DFT results

Within r²SCAN, a (110) surface slab of Ca3SnSe4 (approx. thickness: 12 Å, orientation: {100} (parent cubic basis), substitution: Cd for outermost Ca) is found to have a conduction band minimum below the vacuum level of 4.96 eV.
indium monophosphide(100) surface [P4_2/mnm] (7.2 Å thick layer) was studied in HSE12s, where its ionization potential equals 5.68 eV. In experiments on InP (F-43m), the ionisation energy is 5.65 eV ((100) face, cleaned and annealed surface, UV photoemission).
Y4ScS4(101) surface [I4/m] (9.1 Å thick layer) was studied in r²SCAN, where its work function equals 2.88 eV.
Within GGA-PBEsol, V_Mo^× in ScMoB2 [Amm2] (28-atom supercell, referenced to the pure elements) is found to have an E_form of 4.30 eV.